Simulation summary

formula; space group; theory; bulk modulus [GPa]
FePd3Ni4; No. 71; EAM (force field); 153
Hg7S2Te5; No. 160; MACE-MPA-0 (machine-learned potential); 37
YInTeSe; No. 160; SevenNet-0 (machine-learned potential); 33
Ti3NbFe2; No. 123; GGA-PBEsol; 181